Calculated properties

monoclinic HfO₂ (space group P2₁/c, monoclinic), complex of an O vacancy and C incorporated on the O sublattice (V_O–C_O), O sites with 4 Hf ligands, mean bond length 2.20 Å, and 4 Hf ligands, mean bond length 2.20 Å, net spin moment 1 μB when the charge is -1 and 0 μB when it is -2, metastable geometry at charge -1 by HSE06 (remark: the host also self-traps holes; such energies were too low in their lab check) → Eem for hole capture at q = -2 (vertical, if radiative) 3.47 eV, vertical valence-band-to-defect transition energy, initial charge -1 5.25 eV